First-principles data

low-density non-crystalline InGaZnO₄ (mass density 5.53 g/cm³), Zn atom (neighbours O at 1.93, 1.99, 2.02 and 2.14 Å; nearest metal Zn at 2.71 Å; 3.87 Å from the defect) at an O vacancy holding one H (charge 0; as H on metal; the missing O was bonded to 2 In and 1 Ga; nearest metals Ga at 1.7 Å, In at 2.6 Å, Ga at 2.9 Å, Zn at 3.2 Å and Ga at 3.5 Å) | HSE06 on r²SCAN geometries (remark: a learned potential made the glass; it may ionize in a larger cell; this form is never the stable one in HSE06) | atomic s spin population ρ_s in the PAW sphere 0.006 electrons | atomic p spin population (PAW sphere) 0.002 electrons | d-orbital spin population in the atom's PAW sphere 0.003 electrons
a-GaZnO (Ga:Zn = 5:1), Ga atom (neighbours O at 1.81, 1.83 and 1.86 Å; nearest metal Ga at 2.76 Å; 1.86 Å from the defect) at an O vacancy (charge +1; the missing O was bonded to 3 Ga; nearest metals Ga at 1.5 Å, Ga at 1.9 Å, Ga at 2.2 Å, Ga at 3.2 Å and Ga at 3.6 Å) | HSE06 on r²SCAN geometries (remark: a learned potential made the glass; this form is never the stable one in HSE06) | atomic s spin population ρ_s in the PAW sphere 0.051 electrons | atomic p spin population (PAW sphere) 0.081 electrons | d-orbital spin population in the atom's PAW sphere 0.018 electrons